At the r2SCAN level, tetragonal Co<sub>3</sub>Nb<sub>5</sub> in No. 123 shows a shear modulus of elasticity of 44 GPa and an E of 121 GPa.